Simulation summary

Crystal & Space group & Method & Result \\
\hline
Ca2 Ge1 S4 & Ama2 & r2SCAN & dNN(Ge–S) 2.21 Å; dNN(Ca–S) 2.72 Å \\
I1 N2 Nd1 Pu1 & P21/m & r2SCAN & dNN(Pu–N) 2.13 Å; dNN(Nd–N) 2.36 Å; dNN(Nd–I) 3.42 Å \\
Cu2 F6 In1 & C2/m & r2SCAN & dNN(Cu–F) 1.97 Å; dNN(In–F) 2.08 Å \\
As3 Cs1 Na1 & Fmmm & r²SCAN+rVV10 & shortest As–As bond length 2.38 Å; dNN(Na–As) 3.20 Å; dNN(Cs–As) 3.62 Å \\